Computed values

[harmonic transition-state theory on rev-vdW-DF2] the reaction CH3CHO* → CH3CO* + H* on Mo(110) (remark: this method missed its lab check on barriers): log10 kf(200 °C) in s⁻¹ = 11.2, log10 kf(300 °C) in s⁻¹ = 11.6, log10 kf(400 °C) in s⁻¹ = 11.9, base-10 logarithm of the per-site reverse rate constant in s⁻¹ at 300 °C and unit coverages = 5.5, log10 of the fraction of gas-phase collisions with the surface that lead to reaction at 300 °C = 0.0
[harmonic transition-state theory on optB88-vdW//rev-vdW-DF2] reaction Ru(CH3C(CH2)CHC(CH2)CH2)(EtCp)* → Ru(EtCp)* + CH3C(CH2)CHC(CH2)CH2* on Ru(10-15) (remark: the same calculation in rev-vdW-DF2 missed its lab check on barriers): log10 kf(200 °C) in s⁻¹ = 11.4, log10 kf(300 °C) in s⁻¹ = 11.7, log10 kf(400 °C) in s⁻¹ = 11.8, base-10 logarithm of the per-site reverse rate constant in s⁻¹ at 300 °C and unit coverages = 3.0